Simulation summary

According to r2SCAN+U, Ba2Mg2MnF10 in C2/m has a bulk elastic modulus of 72 GPa.
At the DFT (r2SCAN) level, Y3V2N6 in I4/mmm shows a bulk elastic modulus of 191 GPa.